Calculated properties

rev-vdW-DF2 on r2SCAN+rVV10 geometries gives the reaction Si-O + HCl → Si-Cl + H-O of one molecule with one Si-O bond in amorphous Al₂SiO₅ network (at one 1.61 Å bond picked as typical, with the attacked Si bonded to 4 O, and the leaving O to 2 Si at an angle of 144° to the bond) (remark: barely checked against measurements; a learned potential made the glass; other bonds change too; probably about 0.2 eV too low, to judge by coupled cluster on molecules; the search is unsure in glasses with a metal; includes a lasting rearrangement of the glass) a TS energy (relative to the isolated molecule and bare glass) of 2.22 eV.